Computed values

Within r2SCANh, SmBiW2O9 [Pnma] is found to have a ΔHf of -2.48 eV per atom.